Crystal & Case & Functional & Remark & Isotropic ⁸⁷Sr hyperfine coupling a [MHz] & Axial ⁸⁷Sr hyperfine coupling b (A∥ = a + 2b) [MHz] \\
\hline
antiferrodistortive strontium titanium oxide & palladium dopant on a titanium site, charge -1, spin 1/2, about C1 symmetry, nucleus: Sr with 12 O at 2.56 to 2.90 Å, 3.39 Å from the atom with the most spin & hybrid DFT (HSE06) & some of the distortion may be the host's own; the isotropic part lacks core polarization & 0.51 & -0.04 \\